Q: What does r2SCAN give for the (102) face of AcRhAsO (No. 129)?
A: The r2SCAN energy change on adsorption of H2 without dissociation is -0.10 eV.

Q: What does r2SCAN give for the (11-1) surface of Cs3InO3 (C2/m)?
A: The r2SCAN energy change on adsorption of H2 without dissociation is -0.15 eV.